When tetragonal Cs2SnBr4I2 in #139 is calculated with PET-OMat-S+D3(BJ) (machine-learned potential), the E_f is -1.45 eV per atom. When monoclinic Rb2KInBr4 in #10 is calculated with r2SCAN+rVV10+SOC, the E_f is -1.80 eV per atom. When WZrSiGe in Pmm2 is calculated with r2SCAN meta-GGA, the E_f is -0.13 eV per atom. When orthorhombic HfTiGe2O8 in #47 is calculated with r2SCAN meta-GGA, the E_f is -2.61 eV per atom. When cubic Ca2C in #225 is calculated with MS2, the E_f is 0.35 eV per atom. We ran DFT (PBEsol) on tetragonal Sc2O2ClBr in #99 and found that its E_f is -2.92 eV per atom. When hexagonal NbNiSi in #189 is calculated with MACE-MPA-0 (machine-learned potential), the E_f is -0.67 eV per atom. We ran r2SCAN+D3(BJ) on BiSbS3 in Pmn21 and found that its E_f is -0.45 eV per atom. We ran PET-OMAD-S (machine-learned potential) on monoclinic AlIn2Te2S2 in #8 and found that its E_f is -0.47 eV per atom. We ran r2SCAN-L on tetragonal Nb3Mn2Pd in #123 and found that its E_f is -0.13 eV per atom. When tetragonal ZnAl2S4 (zinc thioaluminate) in #111 is calculated with HSE06 hybrid DFT, the E_f is -1.15 eV per atom. When Ba2Al in I4/mmm is calculated with HSE06 hybrid DFT, the E_f is -0.10 eV per atom. When trigonal Hf3NbGa2N2 in #156 is calculated with HSE06 hybrid DFT, the E_f is -1.07 eV per atom. When tetragonal BeZnGe2As4 in #121 is calculated with DFT-LDA (remark: doubtful: it includes the strain energy of another functional's geometry), the E_f is -0.13 eV per atom. When monoclinic Y4Te3S4 in #12 is calculated with r2SCAN meta-GGA, the E_f is -2.01 eV per atom. We ran MS-PBEl on tetragonal SrAg2Al2 in #139 (remark: doubtful: it includes the strain energy of another functional's geometry) and found that its E_f is -0.28 eV per atom.